Calculated properties

We ran PBEsol on Co<sub>4</sub>Pd<sub>3</sub>Ni<sub>2</sub> (C2/m, #12) and found that its mean density of states in a window of roughly ±0.2 eV centred on E<sub>F</sub> is 0.999 states/eV per atom, its spin polarisation in the vicinity of the Fermi level is -69.83 % and its maximum local spin moment is 1.865 Bohr magnetons. We ran LAK on PtIr<sub>3</sub>Ge<sub>2</sub> (P-6m2, #187) and found that its mean density of states in a window of roughly ±0.2 eV centred on E<sub>F</sub> is 0.379 states/eV per atom. We ran r2SCAN+SOC on MoCr<sub>3</sub>Al<sub>2</sub>C<sub>2</sub> (P3m1, #156) (+0.5% biaxial strain in the (10-10) plane) and found that its mean density of states in a window of roughly ±0.2 eV centred on E<sub>F</sub> is 0.689 states/eV per atom. When TiMn<sub>2</sub>Se<sub>6</sub> (P-3m1, #164) (at 3 GPa) is calculated with r2SCAN+rVV10, the mean density of states in a window of roughly ±0.2 eV centred on E<sub>F</sub> is 0.313 states/eV per atom, the spin polarisation in the vicinity of the Fermi level is 63.06 % and the maximum local spin moment is 3.334 Bohr magnetons. When CuHf (Pm-3m, #221) is calculated with PBEsol, the mean density of states in a window of roughly ±0.2 eV centred on E<sub>F</sub> is 1.431 states/eV per atom and the ⟨v<sub>F</sub>⟩ is 2.683 10⁵ m/s. When Nb4Ag (I4/m) (on the lattice of Mo4Ag) is calculated with PBEsol, the mean density of states in a window of roughly ±0.2 eV centred on E<sub>F</sub> is 0.928 states/eV per atom, the shear modulus (VRH average) is 74.90 GPa, the Young's modulus E in the Hill approximation is 205.0 GPa, the second-order elastic constant C<sub>11</sub> is 364.5 GPa, the second-order elastic constant C<sub>12</sub> is 191.3 GPa and the second-order elastic constant C<sub>13</sub> is 220.5 GPa. We ran PBEsol+SOC on PtCo<sub>2</sub> (Fd-3m, #227) (spins up-up-down-down) and found that its mean density of states in a window of roughly ±0.2 eV centred on E<sub>F</sub> is 2.181 states/eV per atom, its maximum local spin moment is 1.184 Bohr magnetons, its maximum absolute site-resolved orbital moment m<sub>orb</sub> is 0.019 Bohr magnetons and its energy relative to the state initialized with parallel spins is 213.4 meV per Co atom. When FePd<sub>2</sub>Co<sub>2</sub>Pt<sub>4</sub> (Cm, #8) (on the lattice of FeCu2Co2Pt4) is calculated with PBEsol, the mean density of states in a window of roughly ±0.2 eV centred on E<sub>F</sub> is 0.949 states/eV per atom, the spin polarisation in the vicinity of the Fermi level is -31.51 % and the maximum local spin moment is 2.948 Bohr magnetons. We ran r2SCAN on MoAu3Ni (C2/c) (on the lattice of MoPt3Ni) and found that its mean density of states in a window of roughly ±0.2 eV centred on E<sub>F</sub> is 0.858 states/eV per atom. We ran r2SCAN on RuPtRhAl (F-43m) (remark: doubtful: the average over energy may be far from the value at the Fermi level itself, and can even change the other way) and found that its mean density of states in a window of roughly ±0.2 eV centred on E<sub>F</sub> is 1.410 states/eV per atom. We ran r2SCAN on Hf<sub>3</sub>Ti<sub>3</sub>CoSeS (P-6, #174) and found that its mean density of states in a window of roughly ±0.2 eV centred on E<sub>F</sub> is 0.546 states/eV per atom. We ran PBEsol on WCrFe (Imma, #74) and found that its mean density of states in a window of roughly ±0.2 eV centred on E<sub>F</sub> is 1.186 states/eV per atom. When Ba<sub>2</sub>NiAg<sub>3</sub>Si<sub>2</sub> (P3m1, #156) (at 4 GPa) is calculated with PBEsol, the mean density of states in a window of roughly ±0.2 eV centred on E<sub>F</sub> is 0.431 states/eV per atom. We ran r2SCAN on CaIrAl<sub>4</sub>Si<sub>2</sub> (P4/mmm, #123) (+3.6% shear strain between [100] and [001]) and found that its mean density of states in a window of roughly ±0.2 eV centred on E<sub>F</sub> is 0.186 states/eV per atom, its total energy per atom referenced to zero strain is 4.615 meV atom⁻¹ and its shear stress is 2.273 GPa. We ran r2SCAN+D3(BJ)-ATM+SOC on W<sub>3</sub>Mo<sub>4</sub> (I4/mmm, #139) (remark: doubtful) and found that its mean density of states in a window of roughly ±0.2 eV centred on E<sub>F</sub> is 0.453 states/eV per atom. When CrB-type NbB (Cmcm, #63) (+2% uniaxial strain along [100]) is calculated with r2SCAN, the mean density of states in a window of roughly ±0.2 eV centred on E<sub>F</sub> is 0.230 states/eV per atom, the ⟨v<sub>F</sub>⟩ is 5.980 10⁵ m/s, the total energy per atom referenced to zero strain is 5.769 meV atom⁻¹ and the σ<sub>uniaxial</sub> (tensile > 0) is 8.099 GPa.